Simulation summary

With MACE-MPA-0+D3(BJ) (machine-learned potential), we obtain for Y2InGaS6 (P-6m2) a shear modulus (VRH average) of 16.84 GPa, an aggregate Young's modulus Y (VRH) of 47.03 GPa, a C11 of 90.20 GPa, a C12 of 73.48 GPa, a C13 of 63.72 GPa and a C33 of 100.0 GPa. Calculations on AlGaN2 (R-3m) with PET-OMAD-S+D3(BJ) (machine-learned potential) yield a shear modulus (VRH average) of 169.9 GPa, an aggregate Young's modulus Y (VRH) of 421.3 GPa, a C11 of 555.8 GPa, a C12 of 150.7 GPa, a C13 of 107.9 GPa and a C33 of 583.8 GPa. With SevenNet-0 (machine-learned potential), we obtain for Zr6C5N (P-3m1, no. 164) a shear modulus (VRH average) of 138.7 GPa, an aggregate Young's modulus Y (VRH) of 347.8 GPa, a C11 of 412.9 GPa, a C12 of 137.4 GPa, a C13 of 156.2 GPa and a C33 of 395.1 GPa. Calculations on CuCo2Ni (P3m1, no. 156) with PET-OMat-S (machine-learned potential) yield a shear modulus (VRH average) of 78.46 GPa, an aggregate Young's modulus Y (VRH) of 204.7 GPa, a C11 of 298.4 GPa, a C12 of 133.5 GPa, a C13 of 96.23 GPa and a C33 of 324.0 GPa.